First-principles data

anatase TiO2 with 1 Sn for Ti in 8 formula units ((101) film at +2% biaxial strain, space group Cm, the ideal anatase cell's axes, single domain at 0 K and fixed strain) was studied in DFT (PBEsol) (remark: the same calculation in r2SCAN+rVV10 missed its lab check; r2SCAN+rVV10 missed a lab check of how strain shifts anatase's soft mode), where its polarization induced by 1 MV/cm (normal to the film, in the softer sense) equals 4.02 μC/cm² and its energy density stored at 1 MV/cm (normal to the film, in the softer sense) equals 2.00 J/cm³.
Li5Tl2 (space group R-3m) (r2SCAN-optimized geometry) was studied in r2SCAN meta-GGA, where its product ρλ of resistivity and mean free path (constant mean free path, along a) equals 12.7 ×10⁻¹⁶ Ω m², its product ρλ of resistivity and mean free path (constant mean free path, along c) equals 12.7 ×10⁻¹⁶ Ω m² and its product ρλ of resistivity and mean free path (constant mean free path, from the conductivity's mean over directions) equals 12.7 ×10⁻¹⁶ Ω m².
Within r2SCAN+rVV10//rev-vdW-DF2, solid Fe(PH3)(CO)4 (molecular crystal, space group Cc, 2 formula units per primitive cell) (remark: the same calculation in rev-vdW-DF2 missed its lab check on differences between like compounds) is found to have a static sublimation energy (no vibrations) of 86.6 kJ/mol and a sublimation enthalpy at 298 K of 80.4 kJ/mol.
Within r2SCAN+rVV10//rev-vdW-DF2, the reaction MoO2F* → MoO2* + F* on Mo(110) precovered with 7.1 C per nm² (1.12 nm² cell) (remark: this method puts whole depositions too far uphill; the surface itself rearranges; the layer rearranges into a higher form than its reference, and a lower one may exist; the layer has a lower arrangement that the search missed; the search may have missed a lower arrangement of the layer; may include a further rebuilding of the surface) is found to have a reaction energy (each species adsorbed separately) of -0.96 eV.
the reaction cyclo[CH(SiCl)CHCHCHCH]* → cyclo[CH(Si)CHCHCHCH]* + Cl* on Si-terminated TiSi(210) (axes b < c < a) was studied in r2SCAN+rVV10//rev-vdW-DF2 (remark: the same calculation in rev-vdW-DF2 missed its lab check), where its activation barrier from the adsorbed reactant equals 0.31 eV.
Within harmonic transition-state theory on optB88-vdW//rev-vdW-DF2, H transfer from adsorbed cyclo[CH2CH2CH2CHCH2CH2CHCH] to the Ir(111) surface to form adsorbed cod (cod: 1,5-cyclooctadiene) (remark: the same calculation in rev-vdW-DF2 missed its lab check on barriers) is found to have a log10 of the forward rate constant in s⁻¹ (200 °C) of 4.8, a log10 of the forward rate constant in s⁻¹ (300 °C) of 6.4, a log10 of the forward rate constant in s⁻¹ (400 °C) of 7.5 and a log10 of the backward rate constant in s⁻¹ (300 °C, per site at unit coverages) of 5.2.
a bilayer of H-WSTe (S-W-Te from the bottom) on WSe2 in AbA BcB stacking (stacking written from the bottom layer up, anion sites capitalized, lattice mismatch fully accommodated by strain) was studied in DFT-LDA (remark: not checked against measurements), where its interlayer spacing between the facing atomic planes equals 2.909 Å, its electrostatic potential step (vacuum above minus below) equals 1208.9 mV, its interlayer shear mode of rigid layers equals 18.4 cm-1 and its interlayer breathing mode of rigid layers equals 27.4 cm-1.
an interstitially incorporated O2 molecule in underdense amorphous InGaZnO4 (density 5.24 g cm⁻³) (site bordering a void, geometry at charge 0: spin-triplet O2, one O without metal bonds, the other with d(O–Zn) = 2.40 Å) was studied in r2SCAN meta-GGA (remark: a learned potential made the glass; not checked against measurements, and a related check on crystals missed; one site in one model), where its transition level below conduction band (0/-2) equals 0.19 eV, its transition level below conduction band (0/-1) equals 0.28 eV and its transition level below conduction band (-1/-2) equals 0.10 eV.